Calculated properties

- Mg6CuSn (Amm2), In substituting for Mg (site 1 of 4), 16.7% In: WC density of states within about 0.4 eV of the Fermi level 0.383 states/eV per atom
- Cd5Se2Te3 (I-4m2), (100) surface, 9.0 Å film: PBEsol+D3 theoretical band gap 1.43 eV [lab value: bulk CdSe0.4Te0.6 (alloy): band gap 1.32 eV (minimum of gap versus composition)]